Bi1 Cs4 H1 [C2/c] | r2SCAN+rVV10 | mean Bader charge (Cs): 0.65 e | mean Bader charge (Bi): -1.83 e | mean Bader charge (H): -0.76 e
F4 Fe1 K2 [I4/mmm] | r2SCAN+U | mean Bader charge (K): 0.89 e | mean Bader charge (Fe): 1.57 e | mean Bader charge (F): -0.84 e
Hf1 Li1 S4 Sn1 [Imma] | r²SCAN | mean Bader charge (Li): 0.90 e | mean Bader charge (Hf): 2.24 e | mean Bader charge (Sn): 1.44 e | mean Bader charge (S): -1.14 e
Ag1 Mn1 Te3 [R-3] | r2SCAN+rVV10 | mean Bader charge (Ag): 0.19 e | mean Bader charge (Mn): 0.82 e | mean Bader charge (Te): -0.34 e
F6 In1 Tl1 Zn1 [Imma] | r²SCAN | mean Bader charge (Tl): 0.90 e | mean Bader charge (Zn): 1.54 e | mean Bader charge (In): 2.20 e | mean Bader charge (F): -0.77 e
Al1 In7 P8 [F-43m] | r2SCAN+rVV10 | mean Bader charge (In): 0.96 e | mean Bader charge (Al): 2.15 e | mean Bader charge (P): -1.11 e
Ni5 Sb1 [Cmme] | r²SCAN | mean Bader charge (Ni): -0.06 e | mean Bader charge (Sb): 0.31 e
Bi1 La3 Sb2 [Immm] | r2SCAN+rVV10 | mean Bader charge (La): 1.59 e | mean Bader charge (Bi): -1.53 e | mean Bader charge (Sb): -1.62 e
Au1 Se1 Sn2 [R-3m] | r2SCAN+rVV10 | mean Bader charge (Au): -0.87 e | mean Bader charge (Sn): 0.84 e | mean Bader charge (Se): -0.81 e
Y2 Zr1 [I4/mmm] | r²SCAN | mean Bader charge (Y): 0.67 e | mean Bader charge (Zr): -1.33 e
Ga1 Ni2 Sc2 [C2/c] | r²SCAN | mean Bader charge (Sc): 1.51 e | mean Bader charge (Ni): -1.16 e | mean Bader charge (Ga): -0.69 e
Mn5 Ni8 Sn3 [R-3m] | r²SCAN | mean Bader charge (Mn): 0.64 e | mean Bader charge (Ni): -0.48 e | mean Bader charge (Sn): 0.22 e
Y2NbIr3 [P63/mmc] | r²SCAN | mean Bader charge (Y): 1.66 e | mean Bader charge (Nb): 1.05 e | mean Bader charge (Ir): -1.46 e
Al2 Ni4 Zr3 [C2/m] | r²SCAN | mean Bader charge (Zr): 1.45 e | mean Bader charge (Ni): -1.78 e | mean Bader charge (Al): 1.38 e
Gd1 In1 Pt4 [F-43m] | r²SCAN | mean Bader charge (Gd): 1.72 e | mean Bader charge (Pt): -0.60 e | mean Bader charge (In): 0.69 e
La6S5 [C2/m] | r2SCAN+rVV10 | mean Bader charge (La): 1.38 e | mean Bader charge (S): -1.61 e
Ca1 S3 Sr2 [Immm] | r2SCAN+rVV10 | mean Bader charge (Sr): 1.51 e | mean Bader charge (Ca): 1.53 e | mean Bader charge (S): -1.52 e
Ni2Rh5Pt2 [C2/m] | r²SCAN | mean Bader charge (Ni): 0.34 e | mean Bader charge (Rh): 0.02 e | mean Bader charge (Pt): -0.39 e
La2NiSnO6 [R-3] | r2SCAN+U | mean Bader charge (La): 2.15 e | mean Bader charge (Ni): 1.34 e | mean Bader charge (Sn): 2.52 e | mean Bader charge (O): -1.36 e
rutile IrO2 | r²SCAN | mean Bader charge (Ir): 1.85 e | mean Bader charge (O): -0.93 e
Ca1 P2 Pt2 Y1 [P-3m1] | r²SCAN | mean Bader charge (Ca): 1.47 e | mean Bader charge (Y): 1.90 e | mean Bader charge (Pt): -1.03 e | mean Bader charge (P): -0.66 e
B1 Pt6 Si1 Sr2 [R-3m] | r²SCAN | mean Bader charge (Sr): 1.43 e | mean Bader charge (Pt): -0.68 e | mean Bader charge (Si): 1.02 e | mean Bader charge (B): 0.21 e
CsAsS [C2/m] | r2SCAN+rVV10 | mean Bader charge (Cs): 0.79 e | mean Bader charge (As): 0.15 e | mean Bader charge (S): -0.94 e
C18H20N8O2Pt [P-1] | r2SCAN+rVV10 | mean Bader charge (Pt): 0.67 e | mean Bader charge (C): 0.47 e | mean Bader charge (O): -1.17 e | mean Bader charge (N): -1.39 e | mean Bader charge (H): 0.22 e
Au1 Cu4 Mn1 [Pmmm] | r²SCAN | mean Bader charge (Mn): 0.63 e | mean Bader charge (Cu): -0.04 e | mean Bader charge (Au): -0.45 e
Ag1 Te2 Tm1 [P-3m1] | r2SCAN+rVV10 | mean Bader charge (Ag): 0.25 e | mean Bader charge (Tm): 1.76 e | mean Bader charge (Te): -1.00 e
Ba2 In12 Pt7 [P-6] | r²SCAN | mean Bader charge (Ba): 1.29 e | mean Bader charge (Pt): -1.31 e | mean Bader charge (In): 0.55 e
Ac1 Cd1 O1 Sb1 [P4/nmm] | r²SCAN | mean Bader charge (Ac): 2.14 e | mean Bader charge (Cd): 0.31 e | mean Bader charge (Sb): -0.99 e | mean Bader charge (O): -1.46 e
N3 Np1 Pu2 [Immm] | r²SCAN | mean Bader charge (Np): 1.87 e | mean Bader charge (Pu): 1.65 e | mean Bader charge (N): -1.73 e
Cl9 Cs3 Ge2 Sn1 [P-3m1] | r2SCAN+rVV10 | mean Bader charge (Cs): 0.89 e | mean Bader charge (Sn): 1.35 e | mean Bader charge (Ge): 1.17 e | mean Bader charge (Cl): -0.71 e
Al8 Mg3 Zn3 [Immm] | r²SCAN | mean Bader charge (Mg): 1.54 e | mean Bader charge (Zn): -0.80 e | mean Bader charge (Al): -0.28 e
monoclinic CrCl3 | r2SCAN+U+rVV10 | mean Bader charge (Cr): 1.65 e | mean Bader charge (Cl): -0.55 e